Calculated properties

Crystal; Space group; Method; E_form [eV atom⁻¹]
Zr13Nb3N16; Pm-3m; DFT (PBEsol); -1.78
CdBaO2; P3_121; r²SCAN+U; -2.06
RuSrLiNaSi; P4/nmm; r2SCAN meta-GGA; -0.34
BeSr2O3; C2/c; r2SCAN meta-GGA; -2.90
ordered BeTe0.5Se0.5; Pmc2_1; r²SCAN+rVV10; -0.66
ordered Cs0.5Rb0.5Se; P-62m; r²SCAN+rVV10; -1.12
Ru3MgSi4; P-1; r²SCAN+rVV10; -0.62
TaNi2Pd; P4mm; r2SCAN meta-GGA; -0.34